Simulation summary

compound	space group	case	theory	remark	result
InAl	P21/m	on the lattice of InSn	r²SCAN	-	density of states within about 0.2 eV of the Fermi energy 0.447 states/eV per atom; mean Fermi velocity ⟨v_F⟩ 10.08 10⁵ m/s; direction-averaged Drude plasma frequency 8.326 eV; mean ρ_0 × λ over crystal directions 8.912 10⁻¹⁶ Ω m²
trigonal titanium molybdenum selenide (TiMo2Se6)	P3m1, No. 156	-	rVV10	-	density of states within about 0.2 eV of the Fermi energy 0.210 states/eV per atom; Hill-averaged shear modulus G_H 25.93 GPa; VRH Young's modulus 65.71 GPa; C11 143.3 GPa; C12 45.53 GPa; C13 16.81 GPa
Y3As2Bi	P-3m1	-1.6% biaxial strain in the (0001) plane	r2SCAN+D3(BJ)-ATM	-	density of states within about 0.2 eV of the Fermi energy 0.187 states/eV per atom; energy relative to the unstrained structure 5.664 meV atom⁻¹; ⟨σ_∥⟩ (tension positive) -2.082 GPa
cubic ZrRuNiAl intermetallic	F-43m, No. 216	-	vdW-DF3-opt2	-	density of states within about 0.2 eV of the Fermi energy 0.689 states/eV per atom; mean Fermi velocity ⟨v_F⟩ 3.765 10⁵ m/s; Hill-averaged shear modulus G_H 43.41 GPa; VRH Young's modulus 120.4 GPa; C11 202.6 GPa; C12 165.3 GPa
trigonal CoAuIn3 intermetallic	P3m1, No. 156	external pressure of 3 GPa	LDA (VWN)	-	density of states within about 0.2 eV of the Fermi energy 0.342 states/eV per atom
Y2Cu3Zn	Cm	-	r2SCAN+SOC	-	density of states within about 0.2 eV of the Fermi energy 0.628 states/eV per atom
cubic MgHfIrZn intermetallic	F-43m, No. 216	in the MgTiIrZn lattice	optPBE-vdW	-	density of states within about 0.2 eV of the Fermi energy 0.534 states/eV per atom; mean Fermi velocity ⟨v_F⟩ 4.949 10⁵ m/s
orthorhombic TiGeSi	Cmmm, No. 65	in the WGeSi lattice	GGA-PBEsol	-	density of states within about 0.2 eV of the Fermi energy 0.815 states/eV per atom; direction-averaged Drude plasma frequency 5.617 eV; mean ρ_0 × λ over crystal directions 8.187 10⁻¹⁶ Ω m²
cubic TiRuCu4 intermetallic	F-43m, No. 216	in the TiAgCu4 lattice	GGA-PBEsol	-	density of states within about 0.2 eV of the Fermi energy 1.111 states/eV per atom; direction-averaged Drude plasma frequency 2.343 eV; mean ρ_0 × λ over crystal directions 16.14 10⁻¹⁶ Ω m²
tetragonal Ti3Mn2Pd intermetallic	P4/mmm, No. 123	-	r2SCAN-L	-	density of states within about 0.2 eV of the Fermi energy 0.387 states/eV per atom
tetragonal TaTiW3 intermetallic	I4mm, No. 107	-	rMS-RPBEl	-	density of states within about 0.2 eV of the Fermi energy 0.902 states/eV per atom
La2Pt4ZnAg3	C222	-2% biaxial strain in the (100) plane	optB86b-vdW	-	density of states within about 0.2 eV of the Fermi energy 0.398 states/eV per atom
LaRhGa	C2/m	-	r2SCAN+rVV10	-	density of states within about 0.2 eV of the Fermi energy 0.579 states/eV per atom
trigonal Ti3Se5Te	P3m1, No. 156	-	r2SCAN+D3(BJ)	-	density of states within about 0.2 eV of the Fermi energy 0.291 states/eV per atom
orthorhombic platinum nickel germanide (Pt2NiGe)	Fmmm, No. 69	-	GGA-PBEsol	doubtful: the average over energy may be far from the value at the Fermi level itself, and can even change the other way	density of states within about 0.2 eV of the Fermi energy 0.390 states/eV per atom
monoclinic Ca2AuIn3 intermetallic	Cm, No. 8	-	HSE	-	density of states within about 0.2 eV of the Fermi energy 0.304 states/eV per atom
tetragonal molybdenum silicide (Mo2Si)	I4/mcm, No. 140	-	optB86b-vdW	-	density of states within about 0.2 eV of the Fermi energy 0.784 states/eV per atom
cubic HfCu2In intermetallic	Fm-3m, No. 225	-	rSCAN	-	density of states within about 0.2 eV of the Fermi energy 0.304 states/eV per atom; mean Fermi velocity ⟨v_F⟩ 7.728 10⁵ m/s
tetragonal WFe4 intermetallic	I4/mmm, No. 139	-	GGA-PBEsol	-	density of states within about 0.2 eV of the Fermi energy 0.703 states/eV per atom; near-E_F spin polarization 17.06 %; Hill-averaged shear modulus G_H 86.79 GPa; VRH Young's modulus 232.2 GPa; C11 301.3 GPa; C12 192.8 GPa
WRu2Ag	Cmcm	-	optB88-vdW	-	density of states within about 0.2 eV of the Fermi energy 1.037 states/eV per atom
tetragonal Ta2Cu3IrAl2 intermetallic	P4mm, No. 99	-	HSE	-	density of states within about 0.2 eV of the Fermi energy 0.370 states/eV per atom
cubic Pd3In intermetallic	Pm-3m, No. 221	-	GGA-PBEsol	-	density of states within about 0.2 eV of the Fermi energy 0.826 states/eV per atom; mean Fermi velocity ⟨v_F⟩ 3.513 10⁵ m/s; Hill-averaged shear modulus G_H 48.78 GPa; VRH Young's modulus 133.8 GPa; C11 205.8 GPa; C12 157.0 GPa
tetragonal SrTi2Pt2 intermetallic	I4/mmm, No. 139	-	r²SCAN	-	density of states within about 0.2 eV of the Fermi energy 0.639 states/eV per atom; direction-averaged Drude plasma frequency 3.333 eV; Drude ħω_p (ab-plane component) 3.594 eV; ħω_p,c 2.737 eV; mean ρ_0 × λ over crystal directions 17.12 10⁻¹⁶ Ω m²; product of resistivity and electron mean free path in the ab plane 15.31 10⁻¹⁶ Ω m²
orthorhombic Li5AgCu4 intermetallic	Cmmm, No. 65	uniaxial strain ε = -1.5% along [100]	r2SCAN+rVV10	-	density of states within about 0.2 eV of the Fermi energy 0.292 states/eV per atom
RhIr7	Fm-3m	-	GGA-PBEsol	-	density of states within about 0.2 eV of the Fermi energy 0.952 states/eV per atom; Hill-averaged shear modulus G_H 237.0 GPa; VRH Young's modulus 587.9 GPa; C11 630.2 GPa; C12 250.5 GPa; C44 274.9 GPa
inverse perovskite Sc3InN	-	-	r²SCAN	-	density of states within about 0.2 eV of the Fermi energy 0.475 states/eV per atom
γ'-MoC	-	external pressure of 8 GPa	SCAN+rVV10	-	density of states within about 0.2 eV of the Fermi energy 0.317 states/eV per atom
tetragonal scandium titanium indium carbide (ScTi2InC)	P4/mmm, No. 123	-	GGA-PBEsol	-	density of states within about 0.2 eV of the Fermi energy 0.656 states/eV per atom; Hill-averaged shear modulus G_H 101.1 GPa; VRH Young's modulus 243.9 GPa; C11 303.7 GPa; C12 76.10 GPa; C13 50.57 GPa
hexagonal MgPt2 intermetallic	P-62m, No. 189	-	r²SCAN	-	density of states within about 0.2 eV of the Fermi energy 0.429 states/eV per atom; direction-averaged Drude plasma frequency 5.547 eV; Drude ħω_p (ab-plane component) 5.908 eV; ħω_p,c 4.744 eV; mean ρ_0 × λ over crystal directions 10.81 10⁻¹⁶ Ω m²; product of resistivity and electron mean free path in the ab plane 9.692 10⁻¹⁶ Ω m²
hexagonal CSi3	P-6m2, No. 187	(0001) biaxial strain, ε = +2.25%	rSCAN	-	density of states within about 0.2 eV of the Fermi energy 0.108 states/eV per atom
cubic CoMn intermetallic	Pm-3m, No. 221	-	SCAN+rVV10	-	density of states within about 0.2 eV of the Fermi energy 0.777 states/eV per atom; mean Fermi velocity ⟨v_F⟩ 3.605 10⁵ m/s; near-E_F spin polarization 76.16 %; highest spin magnetic moment among all atomic sites 3.047 μ_B
cubic NiAg7 intermetallic	Fm-3m, No. 225	-	GGA-PBEsol	-	density of states within about 0.2 eV of the Fermi energy 0.298 states/eV per atom; Hill-averaged shear modulus G_H 42.33 GPa; VRH Young's modulus 114.5 GPa; C11 160.0 GPa; C12 114.0 GPa; C44 63.64 GPa